Calculated properties

Compound, Space group, Method, Magnetization M [μB per atom]
BaOs2B2, "I4/mmm, #139", r2SCAN, 0.00
NaTa2CN2, "P-3m1, #164", r2SCAN, 0.00
LaCu2O4, "Ima2, #46", r²SCAN+U, 0.00
AgAsSe, Pna21, r2SCAN, 0.00